Simulation summary

crystal, space group, case, theory, remark, result
the reaction CCCC* → 2 C2* on Mo(110), -, -, harmonic transition-state theory on rev-vdW-DF2, this method missed its lab check on barriers, log10 kf(200 °C) in s⁻¹ 7.3; log10 kf(300 °C) in s⁻¹ 8.3; log10 kf(400 °C) in s⁻¹ 9.0; log10 of the reverse reaction rate per site in s⁻¹ at unit coverages and 300 °C 0.1
ZnO, P63mc, "wurtzite structure, in shear on (10-10) along [-12-10], other stresses relaxed", HSE06 on r2SCAN geometries, on a coarse k-mesh that may miss the band edges, band gap at the r2SCAN maximum stress 2.45 eV
amorphous In-Ga oxide (In:Ga = 3:1), -, "O atom (bonded to 3 In; 3.61 Å from the defect) at interstitial H (charge -1; as H on metal; nearest metals In at 1.8 Å, In at 2.0 Å, Ga at 2.8 Å, In at 3.0 Å and Ga at 3.1 Å)", HSE06 on r2SCAN geometries, such values missed their lab check; a learned potential made the glass; usually not the lowest form at this charge, ¹⁷O quadrupolar coupling constant C_Q 5.54 MHz
amorphous InGaZnO4 generated with a cooling rate of 3 K/ps, -, "Zn atom (bonded to 4 O; 3.81 Å from the defect) at an O vacancy (charge 0; the missing O was bonded to 1 In, 1 Ga and 2 Zn; nearest metals Zn at 1.4 Å, Zn at 1.7 Å, In at 2.3 Å, Ga at 2.7 Å and Ga at 3.1 Å)", r2SCAN meta-GGA, such values missed their lab check; a learned potential made the glass; includes a lasting rearrangement of the glass, electric quadrupole interaction constant C_Q(⁶⁷Zn) 24.9 MHz; asymmetry parameter of the nuclear quadrupole interaction 0.27
"Ir/o-HfO2/Ir stack in short circuit ((001)-oriented Pca2_1 film, (111)-oriented metal)", -, "8 cation planes thick, fcc Ir strained to fit the film, abrupt single-domain model, polarization counted from cubic fluorite, planes counted from the interface that the polarization points away from", r2SCAN+rVV10, not checked against measurements; the electrode is strained by up to 6.4%, g(EF) for cation layer 1 0.061 per eV per cation; g(EF) for cation layer 2 0.0034 per eV per cation; g(EF) for cation layer 3 0.00027 per eV per cation; g(EF) for cation layer 4 2.2e-05 per eV per cation; g(EF) for cation layer 5 2.8e-05 per eV per cation; g(EF) for cation layer 6 0.00035 per eV per cation
N vacancy near the Si3N4/polar-Al0.25Ga0.75N interfaces, -, "Al0.25Ga0.75N(000-1)/a-Si3N4, N face, interface 2, 5.3 Å into a-Si3N4, site coordinated by 3 Si", r2SCAN meta-GGA, one site in one model; includes a wider rearrangement of the stack; a lower state of another sort isn't counted; the same calculation in HSE06 missed its lab check, defect effective U parameter centered on charge state +1 2.50 eV; defect effective U parameter centered on charge state 0 -1.41 eV
an O vacancy near the interface of amorphous SiO2 on amorphous InGaZnO4, -, 1.3 Å into the amorphous InGaZnO4 from interface 1, r2SCAN meta-GGA, one site in one model; one charge is only metastable; the glass itself may hold the carrier; a lower structure may be missing; the same calculation in HSE06 missed its lab check, "E(+2/0) − EV, with EV of amorphous InGaZnO4 1.86 eV"
SrCu2Si2, I4/mmm, -, GGA-PBEsol, not checked against measurements, "SF, summed over both spins 24.9 Å⁻²; vF (Fermi-surface average) 8.41 ×10⁵ m/s; electronic density of states at the Fermi energy, N(EF) 0.315 states/(eV atom)"
gas-phase SO(OH)⁺ production via e⁻ + SO(OH)2 → SO(OH)⁺ + OH + 2e⁻, -, parent molecule: sulfurous acid, ωB97M-V//ωB97X-D3(BJ), not checked against measurements, 0 K thermochemical threshold energy 11.89 eV
an O vacancy in amorphous In-Ga oxide (In:Ga = 1:1), -, "180-atom sample no. 8, Fermi level at the conduction band minimum, against ½O2", DD-PBE0, a learned potential made the glass; not checked against measurements; corrected for the glass's own relaxation, "E_form (q = +2, most stable site) 2.72 eV"
amorphous oxide with a metal composition of In:Ga:Zn = 4:2:3, -, "O atom (neighbours In at 2.16 Å (which has 5 O), In at 2.17 Å (4 O), In at 2.25 Å (6 O), In at 2.33 Å (6 O); 2.86 Å from the defect) at an O vacancy (charge +1; the missing O was bonded to 3 In and 1 Zn; nearest metals Zn at 2.0 Å, In at 2.1 Å, In at 2.5 Å, In at 3.0 Å and Zn at 3.6 Å)", LAK on r2SCAN geometries, a learned potential made the glass; it may ionize in a larger cell; this form is never the stable one in HSE06, l = 0 component of the spin population in the atom's PAW augmentation sphere 0.010 electrons; p-projected spin density integrated over the atomic PAW sphere 0.061 electrons
amorphous In-Ga-Zn oxide (In:Ga:Zn = 3:1:2), -, "O atom (bonded to 1 In and 2 Ga at 1.86 to 2.17 Å), defect-free, quenched sample 1", LAK on r2SCAN geometries, such values missed their lab check; a learned potential made the glass, ¹⁷O quadrupolar coupling constant C_Q 5.97 MHz
clean Ru(0001), -, "reaction Hf(NMe2)4 → C8H23HfN4* + H* (by C-H scission; Hf(NMe2)4 = tetrakis(dimethylamido)hafnium) at a full inhibitor layer of acetylacetone (enol) (bound by Hacac → C5H7O2* + ½ H2; 2.5 per nm²), A = 1.57 nm², P = 10 Pa", transition-state theory on r2SCAN+rVV10, "not checked against measurements; the inhibitors move aside, over an unknown barrier; with estimated vibrations", "log10 of the prefactor of the reaction from the adsorbed state in s⁻¹ at 250 °C 8.6; log10 of the surface reaction rate constant relative to the adsorbed state, k in s⁻¹, T = 250 °C 0.5"
cleavage of the Si–N bond of the silicon nitride cluster model Si(NHSiH3)2(OH)-NHSiH3 by HCl in aqueous solution, -, associative route in 1 M pre-associated etchant with 3 extra explicit solvent waters, r2SCAN-D4/SMD//B3LYP-D4, this method missed its lab check; ωB97M-V's Si-N barriers are far below those from measured etch rates, "Gibbs free energy barrier at 25 °C (largest rise from the reactants or any preceding minimum) 52.2 kJ mol⁻¹; log₁₀(k_TST/s⁻¹) per bond (25 °C, [preassociated etchant] = 1 M) 3.7"
amorphous SiO2 with 4.1 OH per nm², -, "bis(ethylcyclopentadienyl)ruthenium adsorbed on a full inhibitor layer of benzotriazole (bound by benzotriazole + OH* → C6H4N3* + H2O; 2.1 per nm²), 1.45 nm² cell", transition-state theory on rev-vdW-DF2//r2SCAN+rVV10, not checked against measurements; one patch of a glass that a learned potential made; the slab has a lower form; with estimated vibrations, Arrhenius activation energy of molecular desorption at 250 °C 0.85 eV; log10 of the rate coefficient for molecular desorption in s⁻¹ at 150 °C 8.1; log10 of the rate coefficient for molecular desorption in s⁻¹ at 250 °C 10.1; log10 of the rate coefficient for molecular desorption in s⁻¹ at 350 °C 11.4
amorphous HfO2 with 6.7×10¹⁴ OH/cm², -, "reaction OH* + imidazole → N2C3H3* + H2O, in-plane cell area 1.19 nm²", r2SCAN+rVV10, not checked against measurements; one patch of a glass that a learned potential made; other bonds change too, reaction energy from the separated reactants to the separated products 1.08 eV; ΔE_des (gaseous product) 2.02 eV
gas-phase reaction Zr(OMe)3(OtBu) → Zr(OH)(OMe)3 + Me2C=CH2, -, -, PBE0-D3(BJ), not checked against measurements, "HTS − H_reactants at 298 K, single step 246.4 kJ mol⁻¹; single-step entropy of the transition state relative to the reactants at 298 K and 1 bar 4 J/(mol K)"
amorphous In-Ga-Zn oxide (In:Ga:Zn = 1:1:2), -, "Ga atom (neighbours O at 1.80, 1.81, 1.86 and 1.94 Å; nearest metal Zn at 3.16 Å; 2.41 Å from the defect) at interstitial H (charge +1; as a hydroxyl; nearest metals Ga at 2.4 Å, Zn at 2.5 Å, Zn at 2.6 Å, Zn at 2.8 Å and Ga at 2.9 Å)", r2SCAN ΔSCF, "not checked against measurements; a learned potential made the glass; without the cell's charged background, about 0.2 eV higher per unit of positive charge", Ga 2p BE shift vs. mean Ga BE of the defect-free film 0.20 eV
gaseous SnF2Br⁻, -, "singlet, anion of: bromodifluorotin", ωB97X-D3(BJ), -, distance between the central Sn atom and a coordinating F atom 1.992 Å; Sn–Br distance 2.635 Å; Br–Sn–F angle 96 °; angle F-Sn-F 94 °
"Cu4/MoS2 monolayer, freestanding, with 1 in 16 top S atoms vacant", -, "best structure from the search, no reaction with the substrate", GGA-PBEsol, the same calculation in r2SCAN+rVV10 missed its lab check; each separated part has a vacancy of its own, "energy per atom to break the cluster up completely into isolated adatoms on the surface -0.19 eV; binding energy of one atom to the rest of the adsorbed cluster, relative to an isolated adatom (positive if bound) 0.02 eV; fragmentation energy into adsorbed clusters of 2 and 2 atoms 0.66 eV"
bixbyite In2O3, -, "(H_{i} + V_{In}) complex, charge -1, spin 1/2, on the In site with 6 O at a mean 2.19 Å, about C1 symmetry, nucleus: In with 6 O at 2.13 to 2.25 Å, 2.25 Å from the atom with the most spin", r2SCAN on HSE06 geometries, this charge is never the stable one, quadrupolar coupling constant CQ of ¹¹⁵In 148 MHz; site spin magnetisation (Voronoi-cell integration) -0.006 electrons
*AlClI → *AlCl + *I on Al3Ta(110) (Al-terminated), -, -, harmonic transition-state theory on RPBE//rev-vdW-DF2, -, log10 kf(200 °C) in s⁻¹ 7.6; log10 kf(300 °C) in s⁻¹ 8.4; log10 kf(400 °C) in s⁻¹ 9.1; log10 of the reverse reaction rate per site in s⁻¹ at unit coverages and 300 °C 11.2
5-layer stack of BN in Ab Bc Ab Ba Cb stacking, -, "registry given bottom first, anions in caps", rev-vdW-DF2, not checked against measurements, lattice constant set equal to that of the freestanding monolayer 2.509 Å; interlayer binding energy Eb per interface 21.27 meV Å⁻²; dipole potential step (upper vacuum relative to lower vacuum) -142.9 mV; vertical electric polarisation P_2D (upwards taken as positive) -1.265 pC/m
clean W(110), -, "surface W atom (bonded to H and 10 W; level with the adsorbate-free surface's top heavy atom; one of 2 alike) beside reacted NH2 (split into NH (on W) and H (on W)), θ = 0.88 nm⁻²", r2SCAN ΔSCF on r2SCAN+rVV10 geometries, "its lab check passed, but had no case like this; other products may be lower", W 4f7/2 core-electron binding energy (CEBE) from EF on a scale anchored to one measured line 31.23 eV; ΔEB(W 4f7/2) relative to the substrate line -0.16 eV; ΔBE_initial(W 4f7/2) vs. substrate peak 0.01 eV; core-hole screening contribution to the W 4f7/2 BE shift relative to the substrate signal -0.17 eV